DFT results

According to r2SCAN meta-GGA, Y$_2$NiCu (space group P2$_1$/m) has a mean distance from the Cu site to its 9 nearest neighbours of 2.857 Å.